{"compound": "uncoated rutile-phase TiO2(110)", "system": "ordered monolayer of the phosphonic acid C11H25O4P (R-PO(OH)2 → RPO3H* + H*, R = 11-hydroxyundecyl, H* on a surface anion)", "method": "rev-vdW-DF2", "remark": "not checked against measurements; sensitive to the slab's thickness; a small difference, which magnifies errors; at one density or more, not every molecule is bonded to the surface; at one density or more, protons moved, so the layer isn't quite the equation's product", "ΔE_rxn per additional molecule for a coverage change from 3.49 to 5.23 nm⁻² (exothermic if negative) [eV]": -1.8}
{"compound": "pristine RuAl(110)", "system": "ordered monolayer of the alkyne C10H18 (R-C≡CH → RCC* + ½ H2, R = octyl)", "method": "optB88-vdW on rev-vdW-DF2 geometries", "remark": "not checked against measurements; r2SCAN+rVV10's magnetism here may be an artefact; a small difference, which magnifies errors", "ΔE_rxn per additional molecule for a coverage change from 3.19 to 3.99 nm⁻² (exothermic if negative) [eV]": -3.8, "ΔE_rxn per additional molecule for a coverage change from 3.99 to 5.32 nm⁻² (exothermic if negative) [eV]": -2.3}
{"compound": "pristine (110) facet of Nb", "system": "ordered monolayer of the carboxylic acid C19H38O2 (R-COOH → RCOO* + ½ H2, R = octadecyl)", "method": "rev-vdW-DF2", "remark": "not checked against measurements; a small difference, which magnifies errors; at one density or more, a carboxylate has bent over, and binds through its carbon too", "ΔE_rxn per additional molecule for a coverage change from 3.72 to 4.34 nm⁻² (exothermic if negative) [eV]": -3.5, "ΔE_rxn per additional molecule for a coverage change from 4.34 to 5.21 nm⁻² (exothermic if negative) [eV]": -3.4}
{"compound": "bare wurtzite ZnO(10-10)", "system": "ordered monolayer of the phosphonic acid C11H25O4P (R-PO(OH)2 → RPO3H* + H*, R = 11-hydroxyundecyl, H* on a surface anion)", "method": "optB88-vdW on rev-vdW-DF2 geometries", "remark": "not checked against measurements; a small difference, which magnifies errors; at one density or more, a proton has passed between the heads, so the equation gives their average form", "ΔE_rxn per additional molecule for a coverage change from 2.98 to 3.98 nm⁻² (exothermic if negative) [eV]": -3.8}
{"compound": "pristine (110) facet of W", "system": "ordered monolayer of the alkyne C20H38 (R-C≡CH → RCC* + ½ H2, R = octadecyl)", "method": "optB88-vdW on rev-vdW-DF2 geometries", "remark": "not checked against measurements; a small difference, which magnifies errors", "ΔE_rxn per additional molecule for a coverage change from 3.54 to 4.04 nm⁻² (exothermic if negative) [eV]": -4.8, "ΔE_rxn per additional molecule for a coverage change from 4.04 to 4.72 nm⁻² (exothermic if negative) [eV]": -5.6}
{"compound": "uncoated hexagonal La2O3 (0001)", "system": "ordered monolayer of the thiol C12H26S (R-SH → RS* + H*, R = dodecyl, H* on a surface anion)", "method": "BEEF-vdW on rev-vdW-DF2 geometries", "remark": "not checked against measurements; a small difference, which magnifies errors; at one density or more, includes a rearrangement of the surface", "ΔE_rxn per additional molecule for a coverage change from 2.99 to 3.74 nm⁻² (exothermic if negative) [eV]": -3.2, "ΔE_rxn per additional molecule for a coverage change from 3.74 to 4.99 nm⁻² (exothermic if negative) [eV]": 2.7}
{"compound": "bare rutile SnO2(110)", "system": "ordered monolayer of the amine C10H6F17N (R-NH2 → RNH2*, R = 1H,1H,2H,2H-perfluorodecyl)", "method": "BEEF-vdW on rev-vdW-DF2 geometries", "remark": "not checked against measurements; sensitive to the slab's thickness; a small difference, which magnifies errors", "ΔE_rxn per additional molecule for a coverage change from 1.86 to 2.33 nm⁻² (exothermic if negative) [eV]": -2.5, "ΔE_rxn per additional molecule for a coverage change from 2.33 to 3.11 nm⁻² (exothermic if negative) [eV]": -1.7}
{"compound": "pristine NiAl(110)", "system": "ordered monolayer of the amine C10H6F17N (R-NH2 → RNH2*, R = 1H,1H,2H,2H-perfluorodecyl)", "method": "rev-vdW-DF2", "remark": "not checked against measurements; a small difference, which magnifies errors", "ΔE_rxn per additional molecule for a coverage change from 2.47 to 2.89 nm⁻² (exothermic if negative) [eV]": -1.2, "ΔE_rxn per additional molecule for a coverage change from 2.89 to 3.46 nm⁻² (exothermic if negative) [eV]": -1.2}
{"compound": "pristine (111) facet of Ni", "system": "ordered monolayer of the phosphonic acid C11H23O3P (R-PO(OH)2 → RPO3H* + ½ H2, R = undec-10-enyl)", "method": "rev-vdW-DF2", "remark": "not checked against measurements; a small difference, which magnifies errors", "ΔE_rxn per additional molecule for a coverage change from 3.21 to 3.85 nm⁻² (exothermic if negative) [eV]": -2.0, "ΔE_rxn per additional molecule for a coverage change from 3.85 to 4.81 nm⁻² (exothermic if negative) [eV]": -2.6}
{"compound": "pristine (111) facet of Al", "system": "ordered monolayer of the phosphonic acid C10H6F17O3P (R-PO(OH)2 → RPO3* + H2, R = 1H,1H,2H,2H-perfluorodecyl)", "method": "rev-vdW-DF2", "remark": "not checked against measurements; a thicker slab binds a little more weakly; a small difference, which magnifies errors", "ΔE_rxn per additional molecule for a coverage change from 2.42 to 2.90 nm⁻² (exothermic if negative) [eV]": -4.2, "ΔE_rxn per additional molecule for a coverage change from 2.90 to 3.63 nm⁻² (exothermic if negative) [eV]": -3.6}
{"compound": "pristine (0001) facet of Co", "system": "ordered monolayer of the carboxylic acid C7HF5O2 (R-COOH → RCOO* + ½ H2, R = pentafluorophenyl)", "method": "optB88-vdW on rev-vdW-DF2 geometries", "remark": "not checked against measurements; a small difference, which magnifies errors", "ΔE_rxn per additional molecule for a coverage change from 2.72 to 3.17 nm⁻² (exothermic if negative) [eV]": -3.0, "ΔE_rxn per additional molecule for a coverage change from 3.17 to 3.81 nm⁻² (exothermic if negative) [eV]": -2.3}
{"compound": "pristine (111) facet of Ir", "system": "ordered monolayer of the amine C12H27N (R-NH2 → RNH2*, R = dodecyl)", "method": "r2SCAN+rVV10 on rev-vdW-DF2 geometries", "remark": "not checked against measurements; a thicker slab probably binds a little more strongly; a small difference, which magnifies errors", "ΔE_rxn per additional molecule for a coverage change from 3.93 to 4.49 nm⁻² (exothermic if negative) [eV]": -1.0, "ΔE_rxn per additional molecule for a coverage change from 4.49 to 5.24 nm⁻² (exothermic if negative) [eV]": -1.1}
{"compound": "bare CoSi2(111), ending in a Si-Co-Si trilayer", "system": "ordered monolayer of the thiol C18H38S (R-SH → RS* + ½ H2, R = octadecyl)", "method": "r2SCAN+rVV10 on rev-vdW-DF2 geometries", "remark": "not checked against measurements; a small difference, which magnifies errors", "ΔE_rxn per additional molecule for a coverage change from 3.28 to 4.10 nm⁻² (exothermic if negative) [eV]": -2.5, "ΔE_rxn per additional molecule for a coverage change from 4.10 to 5.47 nm⁻² (exothermic if negative) [eV]": 2.0}